First-principles data

Compound, Space group, Method, Result
Mo6Na2Se3S3, P21/m, r2SCAN+rVV10, net magnetic moment 0.00 μB/atom
K3SnBS5, Cm, r2SCAN+rVV10, shear modulus 6 GPa; Young's modulus 16 GPa